First-principles data

crystal; symmetry; functional; remark; ΔE relative to Pbca [meV/atom]
anatase TiO2; -; GFN1-xTB (tight binding); -; 70.89
CdSb; P63/mmc; r2SCAN; doubtful: it includes the strain energy of another functional's geometry; 204.5
WO3; P4/nmm, #129; PBEsol; doubtful: it includes the strain energy of another functional's geometry; 6.24
anatase HfO2; -; r2SCAN; doubtful: it includes the strain energy of another functional's geometry; 19.27